## ALD surface step Co(CH3CH(CH3)NCHCHNC(CH3)CH3)* → Co* + CH3CH(CH3)NCHCHNC(CH3)CH3* on the Al/Co-terminated CoAl(110) slab
harmonic transition-state theory on r²SCAN+rVV10//rev-vdW-DF2 results
remark: the same calculation in rev-vdW-DF2 missed its lab check on barriers; the energy of spin polarization is rev-vdW-DF2's; the program warned about an electronic state; the saddle has no imaginary mode on a rigid slab; may be too high, as its change with spin is borrowed; the slab's lower magnetic state isn't used
log10 of the reverse rate constant in s⁻¹ at 300 °C, per site at unit coverages: 2.2

## substitutional fluorine impurity (F_O) in an amorphous oxide of Ga and Zn in the atomic ratio 5:1, at an O site originally bonded to Ga at 1.85 Å, Ga at 1.85 Å, Ga at 1.89 Å, Fermi level at the conduction band minimum, against ½F2 and ½O2
DD-PBE0 results
remark: a learned potential made the glass; not checked against measurements; one site in one model; the ion has left its site, so it's more like an interstitial near a neutral vacancy
E^f (q = -1): -0.24 eV

## amorphous InGaZnO4, Ga atom (bonded to 4 O; 3.80 Å from the defect) at an O vacancy holding two H (charge 0; as two H on metals; the missing O was bonded to 3 In and 1 Zn; nearest metals In at 1.8 Å, Zn at 2.0 Å, In at 2.2 Å, In at 2.6 Å and Ga at 3.5 Å)
DFT (r2SCAN) results
remark: not checked against measurements; a learned potential made the glass; includes a lasting rearrangement of the glass; with the core hole its sign may differ
ΔE_B(Ga 1s, initial state) with respect to the pristine-film Ga average: -0.28 eV
initial-state Ga 1s core-level shift (CLS) from the same atom's binding energy in the pristine structure: -0.22 eV

## amorphous Al2O3 film surface with an areal OH density of 7.2/nm², reaction C6H13S* + H2 → HexSH + H* at a full inhibitor layer of hexanethiol (bound by HexSH + OH* → C6H13S* + H2O; 4.5 per nm²), 1.11 nm² cell, gas at 10 Pa
transition-state theory on ωB97M-V//r²SCAN+rVV10 results
remark: r2SCAN+rVV10 missed its lab check on layers' densities and losses; an upper limit; one patch of a glass that a learned potential made; the slab has a lower form
log10(net TOF / s⁻¹) at 150 °C, without competing reactions: -19.9
log10(net TOF / s⁻¹) at 250 °C, without competing reactions: -15.5
log10(net TOF / s⁻¹) at 350 °C, without competing reactions: -12.6
log10(net TOF / s⁻¹) at 450 °C, without competing reactions: -10.5

## beta-gallium(III) oxide, vacancy on the oxygen sublattice next to the hydrogen interstitial, on the O site with 3 Ga neighbours at a mean 1.91 Å, net spin 1 μB at charge +2 and 0 μB at charge +1, in a metastable form at charge +1
HISS results
remark: one charge is never the lowest (negative U); the pair isn't bound at some charges; the host also self-traps holes; such values missed their lab check
photon energy of vertical emission on hole capture at charge +1, if radiative: 1.49 eV
vertical absorption energy for exciting a valence band electron to the defect at charge +2: 4.33 eV

## the gas-phase ion-pair formation e⁻ + BH3(PMe3) → BH2(PMe3)⁺ + H⁻ + e⁻
B2GP-PLYP-D3(BJ)//ωB97X-D3(BJ) results
remark: not checked against measurements
0 K thermochemical threshold energy: 9.07 eV

## hydroxylated monoclinic HfO2(-111), with 2.3 terminal OH and 2.3 bridging OH per nm², C atom (bonded to 2 H and 2 C; one of 2 alike) of intact adsorbed trimethyl(pyrrolidino)silane, coverage 0.76 per nm²
r²SCAN+rVV10 results
bonded C–H distance: 1.09 Å
C-C bond distance: 1.53 Å
height relative to the topmost heavy atom of the surface before adsorption: 1.8 Å

## MgCp2 adsorbed on bare Mo(110), coverage 0.89 per nm², intact
rev-vdW-DF2 results
remark: partly dissociated, with a bond stretched by over 18%
shortest Mg_ads–Mo_surf bond distance: 2.80 Å

## densified amorphous SiO2, one H2 molecule, at one cell's bottleneck, in a ring of 10 Si and 10 O atoms, centred 2.13 Å from the nearest atom of the undisturbed glass, closest contact H to O 2.19 Å
r²SCAN on r²SCAN+rVV10 geometries results
remark: not checked against measurements; the glass is a bond-switching model
percolation barrier for permeation through the glass, measured from the free gas: 0.56 eV
activation energy for diffusion, from the most stable site to the top of the easiest path through the glass: 0.61 eV

## MAX-phase V2GeC, r2SCAN structure
LAK + Boltzmann transport with a constant mean free path results
remark: not checked against measurements
transverse ordinary magnetoresistance Δρ/ρ_0 (three-axis mean, B × mean free path = 100 T·nm): 0.82 %
transverse ordinary magnetoresistance Δρ/ρ_0 (three-axis mean, B × mean free path = 1000 T·nm): 35 %
longitudinal orbital MR (three-axis average, field × mean free path = 100 T nm): 0.22 %
longitudinal orbital MR (three-axis average, field × mean free path = 1000 T nm): 6.3 %

## thermal ALD of TaSi2 on Si-terminated TaSi2(10-12) from Ta(CH3)3Cl2, then SiH3N(CH3)2, doses: 10 Pa for 2 s then 100 Pa for 10 s, with 5 s purges
a mean-field microkinetic model on RPBE//rev-vdW-DF2 (worse than guessing on published processes) results
remark: this model missed its lab check; the model has no sink for the precursor's carbon, so any that stays limits growth; saturation is unsure, as dense layers rebuild the surface; no growth of TaSi2; that may be false, as this functional puts deposition too far uphill
net growth per cycle of silicon at a deposition temperature of 400 °C: 0.00 atoms/nm²
net growth per cycle of tantalum at a deposition temperature of 400 °C: 0.00 atoms/nm²

## a-InGaZnO (In:Ga:Zn = 4:2:3), Zn atom (neighbours O at 1.91, 1.96, 1.99 and 2.02 Å; nearest metal Zn at 3.07 Å; 2.67 Å from the defect) at interstitial H (charge +1; as a hydroxyl; nearest metals Zn at 2.5 Å, Zn at 2.7 Å, Zn at 2.8 Å, In at 2.9 Å and Ga at 3.6 Å)
HSE06 on r²SCAN geometries results
remark: such values missed their lab check; a learned potential made the glass
⁶⁷Zn quadrupolar coupling constant C_Q: 27.4 MHz
electric-field-gradient (EFG) asymmetry η: 0.31